Simulation summary

r2SCAN predicts that HfPd<sub>3</sub>Al<sub>2</sub> (space group No. 164) has an interband contribution to ε<sub>2</sub> at 3 eV of 9.4 and an interband contribution to ε<sub>2</sub> at 5 eV of 8.6. r2SCAN predicts that BaOs<sub>2</sub>P<sub>2</sub> (space group No. 139) has an interband contribution to ε<sub>2</sub> at 0.5 eV of 0.47, an interband contribution to ε<sub>2</sub> at 0.75 eV of 4.9, an interband contribution to ε<sub>2</sub> at 1 eV of 17, an interband contribution to ε<sub>2</sub> at 1.25 eV of 18, an interband contribution to ε<sub>2</sub> at 1.5 eV of 18 and an interband contribution to ε<sub>2</sub> at 2 eV of 12. r2SCAN predicts that ZrSiSb (space group No. 129) has an interband contribution to ε<sub>2</sub> at 3 eV of 22 and an interband contribution to ε<sub>2</sub> at 5 eV of 17. r2SCAN gives Zr<sub>3</sub>Pt (space group No. 63) an interband contribution to ε<sub>2</sub> at 0.5 eV of 71, an interband contribution to ε<sub>2</sub> at 0.75 eV of 66, an interband contribution to ε<sub>2</sub> at 1 eV of 47, an interband contribution to ε<sub>2</sub> at 1.25 eV of 40, an interband contribution to ε<sub>2</sub> at 1.5 eV of 35 and an interband contribution to ε<sub>2</sub> at 2 eV of 26. r2SCAN predicts that La2Pd4AlSn (space group P-3m1) has an interband contribution to ε<sub>2</sub> at 3 eV of 9.6 and an interband contribution to ε<sub>2</sub> at 5 eV of 7.7. r2SCAN predicts that TiCoRhGa (space group No. 216) has an interband contribution to ε<sub>2</sub> at 0.5 eV of 35, an interband contribution to ε<sub>2</sub> at 0.75 eV of 21, an interband contribution to ε<sub>2</sub> at 1 eV of 15, an interband contribution to ε<sub>2</sub> at 1.25 eV of 16, an interband contribution to ε<sub>2</sub> at 1.5 eV of 18 and an interband contribution to ε<sub>2</sub> at 2 eV of 17. r2SCAN gives Nb4BSe5 (space group C2/m) an interband contribution to ε<sub>2</sub> at 0.5 eV of 14, an interband contribution to ε<sub>2</sub> at 0.75 eV of 7.6, an interband contribution to ε<sub>2</sub> at 1 eV of 8.7, an interband contribution to ε<sub>2</sub> at 1.25 eV of 14, an interband contribution to ε<sub>2</sub> at 1.5 eV of 18 and an interband contribution to ε<sub>2</sub> at 2 eV of 17. r2SCAN predicts that La<sub>3</sub>Co<sub>2</sub>B<sub>2</sub>N<sub>3</sub> (space group No. 139) has an interband contribution to ε<sub>2</sub> at 3 eV of 8.3 and an interband contribution to ε<sub>2</sub> at 5 eV of 5.7.